First-principles data

optPBE-vdW run on Pt2NiAg [P4/mmm], (110) surface, 3.9 Å film (remark: doubtful: it includes the strain energy of another functional's geometry) finished: surface energy per unit area = 1.78 J m⁻²
hybrid DFT (HSE06) run on GeSi6 [R-3m, rhombohedral], Al incorporated on the Ge sublattice (Al(Ge)), 1/8 substitution (remark: doubtful) finished: calculated largest energy gap near the Fermi level = 0.776 eV, total spin magnetic moment of the cell = 0.000 μ_B, max. atomic spin moment m_s = 0.000 μ_B
HISS run on Cd2Zn3S5 [Cm], (010) surface, 7.8 Å film finished: electron affinity (EA) = 3.46 eV
DFT (PBEsol) run on AuCoSn6 [R-3, rhombohedral], Pt incorporated on the Au sublattice (Pt(Au)), 1/4 substitution (remark: doubtful) finished: energy of substitution = -0.40 eV
PBEsol+DMFT run on TaPd [P4/nmm], (110) surface, 9.3 Å film finished: maximum dynamically screened moment of a d shell in the paramagnetic state = 0.016 μ_B, maximum equal-time d-shell moment = 0.822 μ_B, mass enhancement factor = 1.009
HSE12s run on (10-10) In2NTi6 surface [P-3m1, trigonal], 5.1 Å thick film finished: calculated bandgap energy = 0.00 eV
SevenNet-l3i5 (machine-learned potential) run on La2MnRh3Sb4 [C222, orthorhombic], Pd incorporated on the Rh sublattice (Pd(Rh)) (5-fold site), 1/9 substitution finished: energy of substitution = -0.06 eV
WC run on Pt6TaV [Pmm2, orthorhombic] finished: density of states within about 0.4 eV of the Fermi energy = 0.726 states/eV per atom
DFT (PBEsol) run on (11-20) AsCdGaS surface [R3m, rhombohedral], 12.1 Å thick film finished: electron affinity (EA) = 4.12 eV
DFT (r2SCAN) run on MgPtAgGa [F-43m], Li substituting for Mg, 1 in 8 finished: energy of substitution = -0.03 eV
DFT (r2SCAN) run on CaN6Y3Zr2 [C2/m, monoclinic] finished: volume = 13.6 Å³/atom
hybrid DFT (HSE06) run on (010) CaP4 surface [P21/c, monoclinic], 7.7 Å thick film finished: calculated bandgap energy = 1.39 eV